GW (G₀W₀@PBE) run on Al2S3 (Cc), on the lattice of Ga2S3 finished: calculated lowest direct band-gap energy E_dir = 4.417 eV; vs experimental value: unstrained Al2S3 (α, P61): band gap = 4.1 eV (300 K)